## Rb2K3LiO2Te (space group Pmm2)
SCAN+rVV10 results
remark: doubtful
reciprocal of the direction-averaged inverse hole effective mass: 2.405 m_e

## SnPtS2Te2 (space group P2/m), -3.6% uniaxial strain along [100], other dimensions held
optB88-vdW results
lowest ω_opt(Γ) (< 0 if imaginary): 72.49 cm⁻¹